Calculated properties

- Cl-covered Si(001)-2×1, reaction Si2H6(g) + Cl* → SiH3* + SiH3Cl(g) (exchange with a surface group; the two bonds swap partners) at a surface Si atom, 2.36 nm² cell: rev-vdW-DF2//r2SCAN+rVV10 (remark: not checked against measurements) activation energy from the adsorbed state 2.27 eV, transition state energy with respect to the isolated reactants 2.05 eV, reverse barrier from the adsorbed products 2.19 eV
- OsSi [Pm-3m], interstitial Si: r2SCAN (remark: a host atom left its site as it relaxed) relaxation volume V_rel calculated with a supercell of 216 lattice sites 25.5 Å3, shortest defect–Si distance 2.14 Å
- CO2 adsorbed on bare monoclinic ZrO2(-111), coverage 0.75 per nm², intact: HSE06-D3//r2SCAN+rVV10 binding energy to the surface (negative if bound) -1.40 eV
- InGaZnO4 [#10], N_i defect, Ga and Zn ordered in rows, charge +1, spin 1, about Cs symmetry, nucleus: O with 2 Ga at 1.87 to 2.06 Å and 2 Zn at 1.98 to 1.99 Å, 3.57 Å from the atom with the most spin: r2SCAN on HSE06 geometries (remark: this charge is never the stable one; in a test radical the isotropic part was over 25% off the all-electron value) ¹⁷O A_iso -3.99 MHz, ¹⁷O axial hyperfine parameter b with A∥ = a + 2b -1.43 MHz